Q: What does r²SCAN give for a free-standing 2.12 nm thick (001) film of tetragonal Os$_{2}$Al$_{3}$ in I4/mmm (15-atomic-layer slab, both surfaces Al-terminated, unrelaxed spacing of 1.26 Å to the subsurface Os layer, T = 300 K, transport along [010]) (remark: not checked against measurements)?
A: The Sharvin conductance per unit width is 14.1 G₀/nm, the G$_{ballistic}$/A is 0.515 ×10¹⁵ S/m², the per-area ballistic conductance ratio (G/A)/(G/A)_bulk is 0.963 and the bulk-normalized conductivity (CRTA, same τ as bulk) is 1.03.

Task: estimate the PBEsol on rescaled r2SCAN geometries result for a free-standing 0.76 nm thick (111) film of cubic osmium monosilicide (OsSi) in Pm$\bar{3}$m (9 atomic layers, Si-terminated on both sides, T = 300 K, transport along [10$\bar{1}$]) (remark: not checked against measurements).
Answer: Sharvin conductance per unit width 6.47 G₀/nm, G$_{ballistic}$/A 0.657 ×10¹⁵ S/m², per-area ballistic conductance ratio (G/A)/(G/A)_bulk 1.40 and bulk-normalized conductivity (CRTA, same τ as bulk) 0.738

Q: What does r²SCAN give for a free-standing 0.91 nm thick (112) film of tetragonal titanium trialuminide (Al$_{3}$Ti) in I4/mmm (D0₂₂ (tI8) phase, 4-atomic-layer film, temperature 300 K, current flowing along [1$\bar{1}$0]) (remark: not checked against measurements; magnetic here, unlike the bulk, perhaps spuriously; functionals differ widely on its moments)?
A: The G$_{ball}$/W (ΔE$_{F}$ = -0.2 eV) is 5.32 G₀/nm, the G$_{ball}$/W (ΔE$_{F}$ = -0.1 eV) is 4.35 G₀/nm, the G$_{ball}$/W (ΔE$_{F}$ = +0.1 eV) is 4.38 G₀/nm and the G$_{ball}$/W (ΔE$_{F}$ = +0.2 eV) is 4.37 G₀/nm.

Task: estimate the PBEsol on rescaled r2SCAN geometries result for a free-standing 2.93 nm thick (001) film of tetragonal tantalum arsenide (TaAs) in I4$_{1}$md (thickness: 20 atomic layers, termination: asymmetric (Ta on top), temperature: 300 K, transport axis: in-plane <100> with the higher conductance) (remark: not checked against measurements).
Answer: G$_{ball}$/W (ΔE$_{F}$ = -0.2 eV) 12.8 G₀/nm, G$_{ball}$/W (ΔE$_{F}$ = -0.1 eV) 12.1 G₀/nm, G$_{ball}$/W (ΔE$_{F}$ = +0.1 eV) 6.96 G₀/nm and G$_{ball}$/W (ΔE$_{F}$ = +0.2 eV) 6.29 G₀/nm

Task: estimate the PBEsol + non-self-consistent spin-orbit coupling on rescaled r2SCAN geometries result for a free-standing 1.41 nm thick (100) film of cubic trimolybdenum silicide (Mo$_{3}$Si) in Pm$\bar{3}$n (11 atomic layers thick, two Mo/Si-terminated surfaces, T = 300 K, current parallel to the more resistive in-plane <100> axis) (remark: not checked against measurements).
Answer: Sharvin conductance per unit width 12.9 G₀/nm, G$_{ballistic}$/A 0.714 ×10¹⁵ S/m², per-area ballistic conductance ratio (G/A)/(G/A)_bulk 0.888 and bulk-normalized conductivity (CRTA, same τ as bulk) 0.538

Q: What does r²SCAN give for a free-standing 0.71 nm thick (10-10) film of Ta2N in P-3m1 (8 atomic layers, both faces Ta-terminated and cut 0.89 Å above the next Ta layer, 300 K, current along [0001]) (remark: not checked against measurements; magnetic here, unlike the bulk, perhaps spuriously; functionals differ widely on its moments)?
A: The Sharvin conductance per unit width is 6.18 G₀/nm, the G$_{ballistic}$/A is 0.674 ×10¹⁵ S/m², the per-area ballistic conductance ratio (G/A)/(G/A)_bulk is 0.730, the bulk-normalized conductivity (CRTA, same τ as bulk) is 0.367 and the percentage of ballistic conductance carried by majority-spin electrons is 44 %.

Task: estimate the RPBE on rescaled PBEsol geometries result for a free-standing 1.19 nm thick (0001) film of hexagonal cobalt (Co) in P6$_{3}$/mmc (slab of 6 atomic layers, ordered O adlayer (9.6 atoms/nm²) on the top surface, 300 K, transport along [1$\bar{1}$00]) (remark: not checked against measurements).
Answer: G$_{ball}$/W (ΔE$_{F}$ = -0.2 eV) 13.8 G₀/nm, G$_{ball}$/W (ΔE$_{F}$ = -0.1 eV) 13.3 G₀/nm, G$_{ball}$/W (ΔE$_{F}$ = +0.1 eV) 14.3 G₀/nm and G$_{ball}$/W (ΔE$_{F}$ = +0.2 eV) 15.1 G₀/nm

Task: estimate the r²SCAN result for a free-standing 2.99 nm thick (10-10) film of trigonal Pt$_{2}$Al$_{3}$ in P$\bar{3}$m1 (25 atomic layers, Al-terminated on both sides, T = 300 K, transport along [1$\bar{2}$10]) (remark: not checked against measurements).
Answer: G$_{ball}$/W (ΔE$_{F}$ = -0.2 eV) 18.1 G₀/nm, G$_{ball}$/W (ΔE$_{F}$ = -0.1 eV) 16.9 G₀/nm, G$_{ball}$/W (ΔE$_{F}$ = +0.1 eV) 15.6 G₀/nm and G$_{ball}$/W (ΔE$_{F}$ = +0.2 eV) 15.2 G₀/nm

Task: estimate the RPBE on rescaled r2SCAN geometries result for a free-standing 0.85 nm thick (110) film of AuAl2 in Fm-3m (4 atomic layers, 300 K, current along [1-10]) (remark: not checked against measurements).
Answer: G$_{ball}$/W (ΔE$_{F}$ = -0.2 eV) 9.34 G₀/nm, G$_{ball}$/W (ΔE$_{F}$ = -0.1 eV) 8.35 G₀/nm, G$_{ball}$/W (ΔE$_{F}$ = +0.1 eV) 7.97 G₀/nm and G$_{ball}$/W (ΔE$_{F}$ = +0.2 eV) 7.46 G₀/nm

Task: estimate the RPBE on rescaled r2SCAN geometries result for a free-standing 0.39 nm thick (010) film of orthorhombic Cu$_{3}$Al in Pmmn ([100] transport at 300 K, Al/Cu-terminated on both sides, 3 atomic layers, axes chosen so that a is shorter than b) (remark: not checked against measurements).
Answer: Sharvin conductance per unit width 6.35 G₀/nm, G$_{ballistic}$/A 1.25 ×10¹⁵ S/m², per-area ballistic conductance ratio (G/A)/(G/A)_bulk 1.23 and bulk-normalized conductivity (CRTA, same τ as bulk) 1.04

Q: What does r²SCAN give for a free-standing 2.8 nm thick (001) film of tetragonal zirconium trialuminide (Al$_{3}$Zr) in I4/mmm (D0₂₃-type film of 19 atomic planes, Al termination on both sides, surface cut 2.14 Å above the first Al/Zr plane beneath, T = 300 K, I ∥ [010]) (remark: not checked against measurements)?
A: The G$_{ball}$/W (ΔE$_{F}$ = -0.2 eV) is 14.4 G₀/nm, the G$_{ball}$/W (ΔE$_{F}$ = -0.1 eV) is 15.4 G₀/nm, the G$_{ball}$/W (ΔE$_{F}$ = +0.1 eV) is 16.9 G₀/nm and the G$_{ball}$/W (ΔE$_{F}$ = +0.2 eV) is 17.5 G₀/nm.

Q: What does r²SCAN give for a free-standing 1.05 nm thick (001) film of orthorhombic dinickel silicide (Ni$_{2}$Si) in Pnma (18-atomic-layer slab, both surfaces Ni-terminated, unrelaxed spacing of 0.64 Å to the subsurface Si layer, T = 300 K, transport along [010]) (remark: not checked against measurements)?
A: The Sharvin conductance per unit width is 7.32 G₀/nm, the G$_{ballistic}$/A is 0.539 ×10¹⁵ S/m², the per-area ballistic conductance ratio (G/A)/(G/A)_bulk is 0.829 and the bulk-normalized conductivity (CRTA, same τ as bulk) is 0.643.

Task: estimate the PBEsol on rescaled r2SCAN geometries result for a free-standing 1.44 nm thick (110) film of RuSi in Pm-3m (7 atomic layers, 300 K, current along [1-10]) (remark: not checked against measurements).
Answer: Sharvin conductance per unit width 8.69 G₀/nm, G$_{ballistic}$/A 0.467 ×10¹⁵ S/m², per-area ballistic conductance ratio (G/A)/(G/A)_bulk 1.04 and bulk-normalized conductivity (CRTA, same τ as bulk) 0.753

Task: estimate the RPBE on rescaled r2SCAN geometries result for a free-standing 1.99 nm thick (001) film of tetragonal Al$_{3}$Hf in I4/mmm (Al3Ti-type (D022), 9 atomic planes, Al-terminated top and bottom, 300 K, transport direction [010]) (remark: not checked against measurements).
Answer: G$_{ball}$/W (ΔE$_{F}$ = -0.2 eV) 10.3 G₀/nm, G$_{ball}$/W (ΔE$_{F}$ = -0.1 eV) 10.6 G₀/nm, G$_{ball}$/W (ΔE$_{F}$ = +0.1 eV) 10.7 G₀/nm and G$_{ball}$/W (ΔE$_{F}$ = +0.2 eV) 11.2 G₀/nm

Q: What does PBEsol + non-self-consistent spin-orbit coupling on rescaled r2SCAN geometries give for a free-standing 0.69 nm thick (100) film of NbAs in I41md (4 atomic layers, with 2.4 F atoms/nm² adsorbed in an ordered layer on the top face, 300 K, current along [010]) (remark: not checked against measurements; a slightly lower magnetic state may exist)?
A: The Sharvin conductance per unit width is 3.12 G₀/nm, the G$_{ballistic}$/A is 0.351 ×10¹⁵ S/m², the per-area ballistic conductance ratio (G/A)/(G/A)_bulk is 7.56 and the bulk-normalized conductivity (CRTA, same τ as bulk) is 3.81.

Task: estimate the r²SCAN result for a free-standing 1.84 nm thick (001) film of PdSi in Pnma (24 atomic layers, both faces Si-terminated and cut 0.73 Å above the next Pd layer, 300 K, current along [010]) (remark: not checked against measurements).
Answer: G$_{ball}$/W (ΔE$_{F}$ = -0.2 eV) 12.0 G₀/nm, G$_{ball}$/W (ΔE$_{F}$ = -0.1 eV) 11.4 G₀/nm, G$_{ball}$/W (ΔE$_{F}$ = +0.1 eV) 11.0 G₀/nm and G$_{ball}$/W (ΔE$_{F}$ = +0.2 eV) 10.8 G₀/nm